{"compound": "SiHCl3 adsorbed on Si-terminated tetragonal WSi2(112) precovered with 14.5 F per nm²", "system": "1.24 nm² cell", "method": "rev-vdW-DF2", "remark": "the surface itself rearranges; the layer rearranges into a lower form than its reference; the layer has a lower arrangement that the search missed; may include a further rebuilding of the surface", "r_max(Cl–Si), adsorbate-internal bonds [Å]": 2.04, "internal Si-H bond length of the adsorbate [Å]": 1.49}
{"compound": "adsorbed SiH2Cl2 on a CoSi(100) surface terminated by cobalt and silicon and already carrying 2.6 acetylacetonate ligands per square nanometer", "system": "1.56 nm² cell, acac: acetylacetonate", "method": "rev-vdW-DF2", "remark": "it may split as it lands", "r_max(Cl–Si), adsorbate-internal bonds [Å]": 2.08, "r_max(Si–H), adsorbate-internal bonds [Å]": 1.48}
{"compound": "SiCl4 adsorbed on Si-terminated CoSi2(111) precovered with 2.7 Me-amd per nm²", "system": "1.49 nm² cell, Me-amd: N,N'-dimethylacetamidinate", "method": "rev-vdW-DF2", "remark": "the layer has a lower arrangement that the search missed", "r_max(Cl–Si), adsorbate-internal bonds [Å]": 2.06}
{"compound": "SiCl4 on the Si-precovered (16.9 atoms nm⁻²), Si-terminated tetragonal MoSi2(112) surface", "system": "surface cell area 1.24 nm²", "method": "rev-vdW-DF2", "remark": "the surface itself rearranges; the layer rearranges into a lower form than its reference; the layer has a lower arrangement that the search missed", "r_max(Cl–Si), adsorbate-internal bonds [Å]": 2.04}